{"compound": "Bi2RuO6(2 0 -1) surface", "space_group": "C2/m, monoclinic", "system": "terminated by O over O, O and RuO", "method": "r²SCAN", "m_loc of the uppermost Ru sites [μ_B]": 0.27}
{"compound": "wolframite-type InVO4", "space_group": "P2/c, monoclinic", "system": "Co-on-In substitution (Co(In))", "method": "r²SCAN with HSE06 band edges", "remark": "further charges may be stable", "emission bandwidth at 300 K for hole capture by a center of charge -1 [eV]": 0.48}
{"compound": "LiMg4Os2H13(10-11) surface", "space_group": "P6_3/mmc, hexagonal", "system": "terminated by MgH over MgH3", "method": "r²SCAN", "outward relaxation of surface H atoms relative to the slab center [Å]": 0.36, "outward relaxation of surface Mg atoms relative to the slab center [Å]": -0.37}
{"compound": "Hf3Ni4Sb4(1 0 1) surface", "space_group": "I-42m, tetragonal", "system": "terminated by Sb over Ni and, on the other side, terminated by Ni over HfSb and Ni", "method": "r²SCAN", "γ_avg [J/m^2]": 1.63, "tensile surface stress averaged over both faces and all in-plane directions [N/m]": 1.1}